First-principles data

Task: estimate the optB88-vdW result for Pb<sub>2</sub>BiNbO<sub>6</sub> (space group R3) (remark: doubtful: it includes the strain energy of another functional's geometry).
Answer: ΔH<sub>f</sub> -1.92 eV atom⁻¹